DFT-HSE06 gives Ba₂LaRuO₆ (space group P1̄) (at 16 GPa) (remark: not the ground state; doubtful: the cells may differ in a second way, such as a distortion that only some of them made, so their differences needn't come from the stated change) a lattice parameter a of 5.851 Å, a b of 5.852 Å, a unit-cell parameter c of 5.795 Å and a maximum first-shell O–neighbour separation r_max of 1.913 Å. DFT-r2SCAN gives AgZn₂AlSe₃S (space group Cm) a static k value of 9.